Simulation summary

Calculations on an In atom (bonded to 5 O; 3.51 Å from the defect) at interstitial H (charge -1; as a hydroxyl; nearest metals In at 2.6 Å, Zn at 2.7 Å, In at 2.7 Å, Ga at 3.0 Å and Ga at 3.1 Å) in InGaZnO4 (amorphous, low density, 4.75 g/cm³) with HSE06 on r2SCAN geometries (remark: such values missed their lab check, which had only other elements; a learned potential made the glass; metals trap two of the electrons, and in HSE06 such forms are almost never as stable as charge +1) yield a quadrupole coupling C_Q of ¹¹⁵In of 99 MHz.
Calculations on the reaction O-H* + Ge2H6 → O-GeH2(GeH3)* + H2 on methylated amorphous SiO2 as a model for SiOCH, with 2.8 Si–CH3 nm⁻² and 1.4 OH nm⁻² (1.45 nm² cell, gas at 10 Pa) with transition-state theory on ωB97M-V//r2SCAN+rVV10 (remark: r2SCAN+rVV10 missed its lab check on sticking probabilities; one patch of a glass that a learned potential made; the slab may have a lower form) yield a Arrhenius activation energy of the reaction from the adsorbed state (250 °C) of 2.05 eV, a log10 of the rate constant of the reaction from the adsorbed state in s⁻¹ (250 °C) of -7.9, a log10 of the reverse rate constant in s⁻¹ (250 °C) of -9.9 and a log10 of the reaction probability per collision (250 °C) of -19.9.
Calculations on an adlayer of RuCp on Ru(0001) (1.59 nm² cell) with rev-vdW-DF2 yield a work function (4.4 per nm²) of 3.60 eV and a mean Bader charge per adsorbate (4.4 per nm²) of -0.04 e.
Calculations on the reaction O-H* + MoCl5 → O-MoCl4* + HCl at a full inhibitor layer of 3-hexyne (bound by hexyne + H* → C6H11*; 2.5 per nm²) on amorphous HfO2 with 6.7 OH per nm² (1.19 nm² cell) with optB88-vdW//r2SCAN+rVV10 (remark: not checked against measurements; one patch of a glass that a learned potential made) yield a reaction energy (from the separated reactants to the separated products) of -0.21 eV.